crystal & space group & case & functional & result & experiment \\
\hline
MgNa$_{2}$S$_{4}$Sn & I$\bar{4}$ & - & PBEsol & elastic constant C13 26.29 GPa; elastic constant C33 20.22 GPa; elastic constant C44 14.81 GPa; Poisson's ratio (Hill average) 0.363; longitudinal speed of sound in a polycrystal 3.662 km/s; transverse speed of sound in a polycrystal 1.697 km/s & - \\
CdSnTe$_{2}$ & P4/mmm & - & r2SCAN & elastic constant C13 20.80 GPa; elastic constant C33 105.5 GPa; elastic constant C44 17.04 GPa; Poisson's ratio (Hill average) 0.283; longitudinal speed of sound in a polycrystal 3.483 km/s; transverse speed of sound in a polycrystal 1.917 km/s & - \\
Ru2NiSn & P4/mmm & - & LDA & elastic constant C13 216.6 GPa; elastic constant C33 322.3 GPa; elastic constant C44 177.7 GPa; Poisson's ratio (Hill average) 0.307; longitudinal speed of sound in a polycrystal 5.902 km/s; transverse speed of sound in a polycrystal 3.115 km/s & - \\
LaSe$_{4}$V & I4$_{1}$/a & - & optPBE-vdW & elastic constant C13 41.46 GPa; elastic constant C33 66.71 GPa; elastic constant C44 14.53 GPa; Poisson's ratio (Hill average) 0.387; longitudinal speed of sound in a polycrystal 3.682 km/s; transverse speed of sound in a polycrystal 1.579 km/s & - \\
PdTa & P4/nmm & - & HISS & elastic constant C13 182.2 GPa; elastic constant C33 304.3 GPa; elastic constant C44 134.7 GPa; Poisson's ratio (Hill average) 0.316 & - \\
HfSSe & P6$_{3}$mc & - & rev-vdW-DF2 & elastic constant C13 8.77 GPa; elastic constant C33 37.52 GPa; elastic constant C44 7.58 GPa; Poisson's ratio (Hill average) 0.243 & - \\
AgCl & R3m & - & PBEsol & elastic constant C13 36.80 GPa; elastic constant C33 41.29 GPa; elastic constant C44 1.99 GPa; Poisson's ratio (Hill average) 0.472; longitudinal speed of sound in a polycrystal 3.009 km/s; transverse speed of sound in a polycrystal 0.693 km/s & AgCl (cerargyrite, Fm-3m): Poisson's ratio = 0.41; AgCl (rock salt, Fm-3m): longitudinal speed of sound = 3.114 km/s (295 K, Hill average of single-crystal elastic constants, ultrasonic pulse), transverse speed of sound = 1.194 km/s (295 K, Hill average of single-crystal elastic constants, ultrasonic pulse) \\
Cu$_{2}$S$_{2}$Sr & I4/mmm & - & optB88-vdW & elastic constant C13 49.08 GPa; elastic constant C33 131.8 GPa; elastic constant C44 18.86 GPa; Poisson's ratio (Hill average) 0.327; longitudinal speed of sound in a polycrystal 4.714 km/s; transverse speed of sound in a polycrystal 2.389 km/s & - \\
Cd$_{3}$Pt & I4/mmm & - & PBEsol & elastic constant C13 96.62 GPa; elastic constant C33 153.5 GPa; elastic constant C44 47.31 GPa; Poisson's ratio (Hill average) 0.367 & - \\
Bi$_{2}$NiV$_{6}$ & P$\bar{6}$2m & at the lattice parameters of Ti$_{6}$NiBi$_{2}$ & PBEsol & elastic constant C13 42.78 GPa; elastic constant C33 67.90 GPa; elastic constant C44 20.92 GPa; largest spin moment on one atom 0.252 μB; Poisson's ratio (Hill average) 0.328; longitudinal speed of sound in a polycrystal 3.212 km/s & - \\
PtPd2Tl & P4/mmm & - & r2SCAN & elastic constant C13 151.6 GPa; elastic constant C33 197.0 GPa; elastic constant C44 61.24 GPa; Poisson's ratio (Hill average) 0.390; longitudinal speed of sound in a polycrystal 3.787 km/s; transverse speed of sound in a polycrystal 1.609 km/s & - \\
CLu$_{2}$N$_{2}$O$_{2}$ & P$\bar{3}$m1 & - & PBEsol & elastic constant C13 97.04 GPa; elastic constant C33 268.5 GPa; elastic constant C44 12.43 GPa; Poisson's ratio (Hill average) 0.396 & - \\